DFT results

* Sr₂Ni₄GeSi (space group P-3m1): r2SCAN reflectance (450 nm) 47 %, reflectance (550 nm) 45 %, reflectance (633 nm) 48 %, reflectance (650 nm) 50 %
* ScMg2Ag (space group I4/mmm): r2SCAN reflectance (450 nm) 53 %, reflectance (550 nm) 59 %, reflectance (633 nm) 63 %, reflectance (650 nm) 62 %
* TiRh₂Pd (space group P4/mmm): r2SCAN reflectance (450 nm) 69 %, reflectance (550 nm) 65 %, reflectance (633 nm) 65 %, reflectance (650 nm) 66 %
* ZrNiRuZn (space group Pmmm): r2SCAN reflectance (450 nm) 52 %, reflectance (550 nm) 62 %, reflectance (633 nm) 61 %, reflectance (650 nm) 60 %
* Ag3Zn6Ga2 (space group C2/m): r2SCAN reflectance (450 nm) 82 %, reflectance (550 nm) 81 %, reflectance (633 nm) 81 %, reflectance (650 nm) 81 %
* Sr2LaZn6 (space group P6/mmm): r2SCAN reflectance (450 nm) 60 %, reflectance (550 nm) 64 %, reflectance (633 nm) 71 %, reflectance (650 nm) 72 %
* Mg₃Ag₃AuZn₂ (space group P-62m): r2SCAN reflectance (450 nm) 71 %, reflectance (550 nm) 71 %, reflectance (633 nm) 75 %, reflectance (650 nm) 77 %
* NiIr₂Ge₃ (space group R-3c): r2SCAN reflectance (450 nm) 47 %, reflectance (550 nm) 55 %, reflectance (633 nm) 59 %, reflectance (650 nm) 60 %
* ScTaB4 (space group Immm): r2SCAN reflectance (450 nm) 49 %, reflectance (550 nm) 53 %, reflectance (633 nm) 56 %, reflectance (650 nm) 56 %
* Y3CSb (space group P4/mbm): r2SCAN reflectance (450 nm) 31 %, reflectance (550 nm) 33 %, reflectance (633 nm) 38 %, reflectance (650 nm) 40 %
* HfPdCu₄ (space group F-43m): r2SCAN reflectance (450 nm) 53 %, reflectance (550 nm) 57 %, reflectance (633 nm) 52 %, reflectance (650 nm) 47 %
* Ti₅Ru₆Sn (space group Immm): r2SCAN reflectance (450 nm) 60 %, reflectance (550 nm) 59 %, reflectance (633 nm) 57 %, reflectance (650 nm) 57 %
* Ag₂Au₂Sn (space group P4/mbm): r2SCAN reflectance (450 nm) 70 %, reflectance (550 nm) 75 %, reflectance (633 nm) 79 %, reflectance (650 nm) 80 %
* Pt₂ZnAl (space group P4/mmm): r2SCAN reflectance (450 nm) 44 %, reflectance (550 nm) 47 %, reflectance (633 nm) 58 %, reflectance (650 nm) 59 %
* Ag₄Zn₈Ge (space group Pmm2): r2SCAN reflectance (450 nm) 70 %, reflectance (550 nm) 76 %, reflectance (633 nm) 76 %, reflectance (650 nm) 76 %
* La₂PtGa₈ (space group P4/mmm): r2SCAN reflectance (450 nm) 68 %, reflectance (550 nm) 68 %, reflectance (633 nm) 64 %, reflectance (650 nm) 63 %
* TeSe (space group Fm-3m): r²SCAN+rVV10 reflectance (450 nm) 97 %, reflectance (550 nm) 97 %, reflectance (633 nm) 97 %, reflectance (650 nm) 97 %
* LaYPdCu (space group F-43m): r2SCAN reflectance (450 nm) 35 %, reflectance (550 nm) 49 %, reflectance (633 nm) 41 %, reflectance (650 nm) 39 %
* La₂Pt₄GaSi₃ (space group P-4m2): r2SCAN reflectance (450 nm) 42 %, reflectance (550 nm) 45 %, reflectance (633 nm) 53 %, reflectance (650 nm) 54 %
* Ca₃Au₄ (space group R-3): r2SCAN reflectance (450 nm) 57 %, reflectance (550 nm) 57 %, reflectance (633 nm) 58 %, reflectance (650 nm) 57 %
* Hf₃PtN (space group Cmcm): r2SCAN reflectance (450 nm) 47 %, reflectance (550 nm) 51 %, reflectance (633 nm) 53 %, reflectance (650 nm) 54 %
* Pt₅AgGe (space group P4/mmm): r2SCAN reflectance (450 nm) 57 %, reflectance (550 nm) 65 %, reflectance (633 nm) 68 %, reflectance (650 nm) 68 %
* YAgGa₅ (space group P4/mmm): r2SCAN reflectance (450 nm) 68 %, reflectance (550 nm) 69 %, reflectance (633 nm) 68 %, reflectance (650 nm) 68 %
* Nb₂InB (space group R-3m): r2SCAN reflectance (450 nm) 51 %, reflectance (550 nm) 50 %, reflectance (633 nm) 50 %, reflectance (650 nm) 50 %